DFT results

formula, system, functional, remark, mixing enthalpy ΔH_mix with respect to V2Cl3Br3 and V2F3Br3 in the same 2D structure [meV per atom]
V2Cl2FBr3, 2D sheet, PBE, doubtful: the cell and its end members may not have kept one structure, -11.53